Q: What does DFT-HSE06 give for Cs2KRbAu2P2 (Pm)?
A: The calculated Eg is 1.6 eV.

Experimentally, unstrained MgSiO3 (enstatite, Pbca) has a band gap of 8.8 eV (300 K, normal-incidence specular reflectance).
Q: What does DFT-r2SCAN give for MgSiO3 (C2/m) (+2.4% biaxial strain in the (001) plane, other dimensions held)?
A: The calculated Eg is 5.1 eV.

Q: What does DFT (LDA) give for LaInSe2 (R3m)?
A: The calculated Eg is 1.0 eV.

Q: What does DFT-HSE06 give for SnGe3Si6 (Imm2)?
A: The calculated Eg is 0.6 eV.

Task: estimate the DFT-HSE06 result for triclinic TlPS2Se2 (P1, #1).
Answer: calculated Eg 2.1 eV

Q: What does r2SCAN+SOC give for trigonal ordered Ba0.5Ca0.5ZnSn (P-3m1, #164)?
A: The calculated Eg is 0.0 eV.

Task: estimate the vdW-DF3-opt2 result for tetragonal CaIrNiSi2 (I-4m2, #119).
Answer: calculated Eg 0.0 eV

Q: What does DFT-HSE06 give for monoclinic Mg2Si2P3Bi (C2, #5)?
A: The calculated Eg is 1.4 eV.

Q: What does r2SCAN+D3(BJ)-ATM give for CdCN2 (R-3m) (+1% biaxial strain in the (0001) plane, other dimensions held)?
A: The calculated Eg is 2.7 eV.

Q: What does DFT-HSE06 give for orthorhombic Mg2Cu2Al (Immm, #71) (using the Mg2Pd2Al cell parameters)?
A: The calculated Eg is 0.0 eV.

Q: What does DFT-HSE06 give for KLaIn2Br6 (R3) (on the lattice of KYIn2Br6)?
A: The calculated Eg is 3.9 eV.

Q: What does DFT-HSE06 give for cubic Rb2CaMgF6 (Fm-3m, #225)?
A: The calculated Eg is 9.2 eV.